Simulation summary

4H-silicon carbide [P63mc], Ru at an interstitial site, 4H polytype, charge +1, spin 1/2, about Cs symmetry, nucleus: C with 4 Si at 1.86 to 1.98 Å and 1 Ru at 2.35 Å, 2.35 Å from the atom with the most spin by PBEsol on HSE06 geometries (remark: rough, as it's sensitive to the k-mesh) => isotropic ¹³C hyperfine coupling constant 9.62 MHz, anisotropic ¹³C HFC A_aniso (A∥ = A_iso + 2A_aniso) 4.98 MHz
carbon (C) [Fd-3m], complex of substitutional B and substitutional O, charge -2, spin 1/2, about C1 symmetry, nucleus: C with 4 C at 1.47 to 1.55 Å, 1.47 Å from the atom with the most spin, the lower in isotropic coupling's size of 2 such by HSE06 hybrid DFT => isotropic ¹³C hyperfine coupling constant -26.1 MHz, anisotropic ¹³C HFC A_aniso (A∥ = A_iso + 2A_aniso) 0.97 MHz, Voronoi atomic spin population ρ -0.005 electrons, PAW-sphere s spin population of the atom -0.004 electrons, spin-up minus spin-down p occupation in the atom's PAW sphere -0.018 electrons